C [Fd-3m] (stretched along [221], otherwise unconstrained) was studied in RPBE, where its true tensile stress (at 13.2% tensile strain) equals 83.5 GPa, its true tensile stress (at 13.8% tensile strain) equals 83.1 GPa, its true tensile stress (at 14.4% tensile strain) equals 82.5 GPa and its true tensile stress (at 15% tensile strain) equals 77.8 GPa. Within DFT (r2SCAN), Ge [Fd-3m] (uniaxial tension along [111] superimposed on a constant hydrostatic pressure of 8 GPa, other stress components relaxed, stress and strain relative to the hydrostatic state) is found to have a true tensile stress (at 15% tensile strain) of 20.2 GPa, a true tensile stress (at 17.5% tensile strain) of 21.1 GPa, a true tensile stress (at 20% tensile strain) of 21.5 GPa, a true tensile stress (at 22.5% tensile strain) of 21.3 GPa and a true tensile stress (at 25% tensile strain) of 20.8 GPa. BAs [F-43m] (in tension along [110], other stresses relaxed) was studied in RPBE, where its true tensile stress (at 1% tensile strain) equals 2.77 GPa, its true tensile stress (at 2.5% tensile strain) equals 6.60 GPa, its true tensile stress (at 5% tensile strain) equals 12.2 GPa, its true tensile stress (at 7.5% tensile strain) equals 16.9 GPa, its true tensile stress (at 10% tensile strain) equals 20.7 GPa and its true tensile stress (at 12.5% tensile strain) equals 23.8 GPa. Within RPBE, NiAl [Pm-3m] (under a constant hydrostatic pressure of 8 GPa, in tension along [100], other stresses relaxed, stress and strain counted from the hydrostatic state) is found to have a true tensile stress (at 15% tensile strain) of 8.85 GPa, a true tensile stress (at 17.5% tensile strain) of 10.1 GPa, a true tensile stress (at 20% tensile strain) of 11.2 GPa, a true tensile stress (at 22.5% tensile strain) of 12.4 GPa, a true tensile stress (at 25% tensile strain) of 14.3 GPa and a true tensile stress (at 27.5% tensile strain) of 16.6 GPa. W [Im-3m] (in tension along [210], other stresses relaxed) was studied in RPBE, where its true tensile stress (at 13.8% tensile strain) equals 27.5 GPa and its true tensile stress (at 15% tensile strain) equals 26.3 GPa. Ta [Im-3m] (stretched along [110], otherwise unconstrained) was studied in DFT (r2SCAN), where its true tensile stress (at 1% tensile strain) equals 1.82 GPa, its true tensile stress (at 2.5% tensile strain) equals 4.64 GPa, its true tensile stress (at 5% tensile strain) equals 8.64 GPa and its true tensile stress (at 7.5% tensile strain) equals 11.4 GPa. Within DFT-PBEsol, CoSi2 [Fm-3m] (fluorite-type structure, under a constant hydrostatic tension of 2 GPa, in tension along [111], other stresses relaxed, stress and strain counted from the hydrostatic state) (remark: past the first instability in r2SCAN) is found to have a true tensile stress (at 25% tensile strain) of 31.3 GPa, a true tensile stress (at 27.5% tensile strain) of 32.6 GPa, a true tensile stress (at 30% tensile strain) of 32.9 GPa, a true tensile stress (at 32.5% tensile strain) of 32.5 GPa and a true tensile stress (at 35% tensile strain) of 31.3 GPa. HfO2 [P21/c] (baddeleyite structure, axes a < b < c, β = 100°, in uniaxial strain normal to (100), lateral lattice held) was studied in RPBE, where its true tensile stress (at 1.2% tensile strain) equals 4.03 GPa, its true tensile stress (at 3% tensile strain) equals 9.88 GPa, its true tensile stress (at 4.5% tensile strain) equals 14.3 GPa, its true tensile stress (at 6% tensile strain) equals 18.2 GPa, its true tensile stress (at 7.5% tensile strain) equals 21.0 GPa and its true tensile stress (at 7.9% tensile strain) equals 21.2 GPa. Within DFT (r2SCAN), an ordered alloy with Y on 1 of 8 Ga sites in GaAs [F-43m] (neutral Ga7YAs8 supercell, space group F-43m, uniaxial tension along [111], all other stress components relaxed) is found to have a true tensile stress (at 13.8% tensile strain) of 8.20 GPa and a true tensile stress (at 15% tensile strain) of 7.14 GPa. An ordered alloy with Ga on 1 of 2 Al sites in AlN [P63mc] (WZ structure, P3m1 AlGaN2 cell, charge state q = 0, Ga substituted on whole (0001) planes, tension ∥ [0001], other σ_ij = 0) was studied in DFT (r2SCAN), where its true tensile stress (at 15% tensile strain) equals 38.0 GPa, its true tensile stress (at 16.2% tensile strain) equals 37.4 GPa and its true tensile stress (at 17.5% tensile strain) equals 34.9 GPa. Within DFT-PBEsol, NiSi [Pnma] (MnP-type, b < a < c, uniaxial tension along [110], all other stress components relaxed) (remark: not well converged with the k-mesh, so an early peak may not be real) is found to have a true tensile stress (at 1% tensile strain) of 2.92 GPa, a true tensile stress (at 2.5% tensile strain) of 6.89 GPa, a true tensile stress (at 5% tensile strain) of 11.7 GPa, a true tensile stress (at 7.5% tensile strain) of 15.9 GPa, a true tensile stress (at 10% tensile strain) of 18.5 GPa and a true tensile stress (at 11.9% tensile strain) of 19.5 GPa. Within DFT (r2SCAN), TaN [P-6m2] (WC prototype, [0001] tensile loading, all other stresses zero) (remark: past the first instability in r2SCAN) is found to have a true tensile stress (at 17.5% tensile strain) of 96.5 GPa, a true tensile stress (at 20% tensile strain) of 103.9 GPa, a true tensile stress (at 22.5% tensile strain) of 110.1 GPa, a true tensile stress (at 25% tensile strain) of 114.9 GPa, a true tensile stress (at 27.5% tensile strain) of 118.4 GPa and a true tensile stress (at 30% tensile strain) of 120.5 GPa. Within DFT-PBEsol, Al [Fm-3m] (in uniaxial strain normal to (110), lateral lattice held) (remark: past the first instability in r2SCAN) is found to have a true tensile stress (at 36% tensile strain) of 11.4 GPa, a true tensile stress (at 39% tensile strain) of 11.4 GPa, a true tensile stress (at 42% tensile strain) of 11.5 GPa, a true tensile stress (at 45% tensile strain) of 11.6 GPa, a true tensile stress (at 48% tensile strain) of 11.7 GPa and a true tensile stress (at 51% tensile strain) of 11.8 GPa. TiN [Fm-3m] (constant hydrostatic P = −2 GPa, tension ∥ [111], other σ_ij relaxed, σ and ε referenced to the state under P alone) was studied in DFT-PBEsol (remark: past the first instability in r2SCAN), where its true tensile stress (at 45% tensile strain) equals 105.9 GPa and its true tensile stress (at 47.5% tensile strain) equals 104.0 GPa. Within DFT (r2SCAN), PtAl2 [Fm-3m] (CaF2-type, under uniaxial tensile stress along [111]) is found to have a true tensile stress (at 1% tensile strain) of 1.35 GPa, a true tensile stress (at 2.5% tensile strain) of 3.13 GPa, a true tensile stress (at 5% tensile strain) of 6.17 GPa, a true tensile stress (at 7.5% tensile strain) of 8.88 GPa, a true tensile stress (at 10% tensile strain) of 11.0 GPa and a true tensile stress (at 12.5% tensile strain) of 12.4 GPa. Mo [Im-3m] (constant hydrostatic P = −2 GPa, tension ∥ [111], other σ_ij relaxed, σ and ε referenced to the state under P alone) was studied in RPBE, where its true tensile stress (at 1% tensile strain) equals 2.36 GPa, its true tensile stress (at 2.5% tensile strain) equals 5.66 GPa, its true tensile stress (at 5% tensile strain) equals 10.4 GPa, its true tensile stress (at 7.5% tensile strain) equals 14.4 GPa, its true tensile stress (at 10% tensile strain) equals 17.7 GPa and its true tensile stress (at 12.5% tensile strain) equals 20.1 GPa. Within RPBE, TiSi2 [Fddd] (C54 phase, b < a < c, uniaxial tension along [101], all other stress components relaxed) is found to have a true tensile stress (at 1% tensile strain) of 1.95 GPa, a true tensile stress (at 2.5% tensile strain) of 4.80 GPa, a true tensile stress (at 5% tensile strain) of 9.29 GPa, a true tensile stress (at 7.5% tensile strain) of 13.4 GPa, a true tensile stress (at 10% tensile strain) of 16.7 GPa and a true tensile stress (at 12.5% tensile strain) of 19.0 GPa. Within RPBE, an ordered alloy with In on 1 of 16 Si sites in Si [Fd-3m] (neutral Si15In cell of symmetry F-43m, in tension along [111], other stresses relaxed) is found to have a true tensile stress (at 15% tensile strain) of 14.9 GPa, a true tensile stress (at 16.4% tensile strain) of 15.1 GPa, a true tensile stress (at 17.5% tensile strain) of 15.0 GPa, a true tensile stress (at 18.1% tensile strain) of 14.7 GPa, a true tensile stress (at 18.8% tensile strain) of 14.3 GPa and a true tensile stress (at 20% tensile strain) of 13.7 GPa. Within RPBE, SiO2 [P3121] (alpha-quartz form, loaded perpendicular to (0001), transverse cell dimensions held constant) is found to have a true tensile stress (at 1.2% tensile strain) of 1.07 GPa, a true tensile stress (at 3% tensile strain) of 3.18 GPa, a true tensile stress (at 3.8% tensile strain) of 4.61 GPa, a true tensile stress (at 4.5% tensile strain) of 6.04 GPa, a true tensile stress (at 6% tensile strain) of 8.83 GPa and a true tensile stress (at 9% tensile strain) of 14.3 GPa. An ordered alloy with In on 1 of 6 Ga sites in GaN [P63mc] (wurtzite, charge-neutral Ga5InN6 supercell, space group P31m, uniaxial tension along [0001], other stress components relaxed) was studied in DFT (r2SCAN), where its true tensile stress (at 1% tensile strain) equals 3.24 GPa, its true tensile stress (at 2.5% tensile strain) equals 7.98 GPa, its true tensile stress (at 5% tensile strain) equals 15.6 GPa, its true tensile stress (at 7.5% tensile strain) equals 22.5 GPa, its true tensile stress (at 10% tensile strain) equals 28.0 GPa and its true tensile stress (at 12.5% tensile strain) equals 30.8 GPa. HfN [Fm-3m] (in tension along [100], other stresses relaxed) was studied in DFT-PBEsol (remark: past the first instability in r2SCAN), where its true tensile stress (at 8.8% tensile strain) equals 31.0 GPa, its true tensile stress (at 10% tensile strain) equals 31.6 GPa, its true tensile stress (at 11.2% tensile strain) equals 31.6 GPa, its true tensile stress (at 12.5% tensile strain) equals 31.5 GPa and its true tensile stress (at 15% tensile strain) equals 30.6 GPa. Within DFT-PBEsol, Ru [P63/mmc] (in tension along [0001], other stresses relaxed) is found to have a true tensile stress (at 1% tensile strain) of 5.96 GPa, a true tensile stress (at 2.5% tensile strain) of 14.3 GPa and a true tensile stress (at 5% tensile strain) of 26.7 GPa. BN [P63/mmc] (layered hexagonal structure, in tension along [0001], other stresses relaxed) was studied in optB88-vdW, where its true tensile stress (at 13.8% tensile strain) equals 2.21 GPa, its true tensile stress (at 15% tensile strain) equals 2.24 GPa, its true tensile stress (at 17.5% tensile strain) equals 2.26 GPa, its true tensile stress (at 20% tensile strain) equals 2.24 GPa and its true tensile stress (at 22.5% tensile strain) equals 2.19 GPa. Within DFT-PBEsol, InP [F-43m] (one-dimensional strain normal to (100), laterally clamped) is found to have a true tensile stress (at 1.2% tensile strain) of 1.12 GPa, a true tensile stress (at 3% tensile strain) of 2.74 GPa, a true tensile stress (at 6% tensile strain) of 5.29 GPa, a true tensile stress (at 9% tensile strain) of 7.62 GPa, a true tensile stress (at 12% tensile strain) of 9.73 GPa and a true tensile stress (at 15% tensile strain) of 11.6 GPa. Within DFT-PBEsol, SiC [F-43m] (in tension along [111], other stresses relaxed) is found to have a true tensile stress (at 15% tensile strain) of 48.1 GPa, a true tensile stress (at 17.5% tensile strain) of 47.4 GPa and a true tensile stress (at 20% tensile strain) of 42.1 GPa. Within DFT-PBEsol, LiNbO3 [R3c] (LiNbO3-type, uniaxial strain perpendicular to (10-10), lateral lattice parameters fixed) is found to have a true tensile stress (at 12% tensile strain) of 8.60 GPa. MoP [P-6m2] (WC-type structure, in tension along [2-1-10], other stresses relaxed) was studied in DFT-PBEsol, where its true tensile stress (at 1% tensile strain) equals 2.83 GPa, its true tensile stress (at 2.5% tensile strain) equals 6.73 GPa, its true tensile stress (at 5% tensile strain) equals 12.3 GPa, its true tensile stress (at 7.5% tensile strain) equals 16.8 GPa, its true tensile stress (at 10% tensile strain) equals 20.2 GPa and its true tensile stress (at 12.5% tensile strain) equals 22.4 GPa. Pt2Si [I4/mmm] (stretched along [110], otherwise unconstrained) was studied in DFT (r2SCAN) (remark: past the peak, where the crystal may have given way), where its true tensile stress (at 2.5% tensile strain) equals 5.55 GPa. ZnO [P63mc] (wurtzite phase, under uniaxial tensile stress in the [10-10] direction) was studied in RPBE, where its true tensile stress (at 15% tensile strain) equals 17.5 GPa, its true tensile stress (at 17.5% tensile strain) equals 19.4 GPa, its true tensile stress (at 18.1% tensile strain) equals 19.4 GPa, its true tensile stress (at 18.4% tensile strain) equals 19.2 GPa and its true tensile stress (at 20% tensile strain) equals 10.6 GPa. Within RPBE, Ir [Fm-3m] (under a constant hydrostatic pressure of 4 GPa, in tension along [111], other stresses relaxed, stress and strain counted from the hydrostatic state) (remark: past the first instability in r2SCAN) is found to have a true tensile stress (at 10% tensile strain) of 41.3 GPa, a true tensile stress (at 12.5% tensile strain) of 45.1 GPa, a true tensile stress (at 15% tensile strain) of 46.7 GPa, a true tensile stress (at 17.5% tensile strain) of 47.2 GPa, a true tensile stress (at 20% tensile strain) of 46.9 GPa and a true tensile stress (at 22.5% tensile strain) of 45.5 GPa. Within RPBE, Al3Sc [Pm-3m] (L12, pulled along [111], free to relax laterally and in shear) is found to have a true tensile stress (at 30% tensile strain) of 13.6 GPa, a true tensile stress (at 32.5% tensile strain) of 13.4 GPa and a true tensile stress (at 35% tensile strain) of 13.1 GPa. Within optB88-vdW, WSe2 [P63/mmc] (2H polytype, [0001] uniaxial tension, all other stress components zero) is found to have a true tensile stress (at 12.5% tensile strain) of 1.73 GPa and a true tensile stress (at 15% tensile strain) of 1.69 GPa.